{"formula": "YAl3N4", "sg": "Cm", "case": "Re on Y's site, an ordered alloy", "xc": "HSE", "remark": "a charge may not be stable; the carriers may be the host's own", "highest stable charge [e]": 4}
{"formula": "polar Pca2₁ phase of ZrO2 with 6.25 cat.% Mg and 12.5 cat.% Nb", "case": "fully relaxed Zr26Nb4Mg2O64 supercell, one special quasi-random structure", "xc": "r²SCAN", "remark": "not checked against measurements", "lattice constant a [Å]": 5.275, "lattice constant b [Å]": 5.039, "lattice constant c [Å]": 5.076}
{"formula": "trivalent Si center back-bonded to two Si atoms and one O atom near the Si(001)/HfSiO4 interface", "case": "0.7 Å into the Si from interface 1, the upper (001) face of Si against HfSiO4, total charge 0, reaction: Si-H + H′2 → Si-H′ + HH′", "xc": "r²SCAN+rVV10", "remark": "one path at one site in one model; the same calculation in HSE06 missed its lab check", "energy of the initial state relative to the neutral passivated site alone and H2 in the gas [eV]": 0.10, "energy of the transition state relative to the neutral passivated site alone and H2 in the gas [eV]": 2.24}
{"formula": "B4 ZnO", "case": "rhenium substituting for zinc, total magnetic moment 2 μB for q = +3 and 3 μB for q = +2", "xc": "HSE", "transition level above valence band (+3/+2) [eV]": 2.04, "transition level below conduction band (+3/+2) [eV]": 0.50}